{"compound": "Pt4 S3 Se7 V1", "space_group": "Cm", "system": "free-standing 2D crystal, 1-layer-thick film", "method": "r2SCAN+D3(BJ)", "energy of cleavage [J/m^2]": 0.45}
{"compound": "(11-20) ordered InP0.6As0.4 surface", "space_group": "R-3m", "system": "7.8 Å thick", "method": "BEEF-vdW", "remark": "doubtful", "DOS near EF (about ±0.2 eV) [states/eV per atom]": 0.378}
{"compound": "Fe3 Ta1 V2", "space_group": "P4/mmm", "method": "r2SCAN", "unit-cell parameter a [Å]": 2.810, "cell length c [Å]": 9.336, "calculated density [g/cm^3]": 10.14, "mean nearest-neighbour (NN) spacing [Å]": 2.441, "shortest interatomic distance [Å]": 2.348}
{"compound": "Cd3Hg2Te5", "space_group": "Cm", "system": "P substituting for Te (site 2 of 5), 1 in 15", "method": "AM05", "computed largest eigenvalue gap in the neighborhood of the Fermi level [eV]": 0.288, "computed occupied-unoccupied gap [eV]": 0.000}